Task: estimate the r2SCAN result for Sr4ScHO5 (R-3m).
Answer: calculated electronic band gap 1.47 eV

Task: estimate the r2SCAN result for C1 Cu2 (P-3m1).
Answer: calculated electronic band gap 0.00 eV

Task: estimate the HSE06 result for Al1 Cu2 In1 S2 Se2 (P1).
Answer: calculated electronic band gap 1.73 eV

Task: estimate the r2SCAN result for Ba1 Ge1 Ni2 (Pmmn).
Answer: calculated electronic band gap 0.00 eV

Task: estimate the r2SCAN+U result for CoThCl6 (P21/c).
Answer: calculated electronic band gap 3.10 eV

Task: estimate the GW (G0W0 from r2SCAN) result for K9 Mo5 O24 Sr1 Tc1 (P1) (start: r²SCAN).
Answer: calculated electronic band gap 6.10 eV

Q: What does HSE06 give for Mn2F5 (P-1)?
A: The calculated electronic band gap is 2.91 eV.

Task: estimate the HSE06 result for In4 Na1 O14 Ru3 (C2).
Answer: calculated electronic band gap 2.04 eV